Formula	Symmetry	Method	Result
IrSbSe4	P-1, #2	r2SCAN+rVV10	density 7.38 g/cm³; energy above competing phases 110 meV/atom; cohesive energy 3.76 eV/atom
TiV5C4	C2/m	DFT (r2SCAN)	formation energy -0.60 eV/atom
GaTaO4	C2/m	DFT (r2SCAN)	lattice thermal conductivity in its best direction at 300 K by the Boltzmann equation in r2SCAN 11.42 W/(m K)
Hg3MgTe4	P-43m, #215	HSEsol	volume 33.7 Å³/atom